Compound	Space group	Case	Theory	Calculated E_gap [eV]
Pu2Rh2In (100)	#127	d_slab = 11.1 Å	LDA	0.0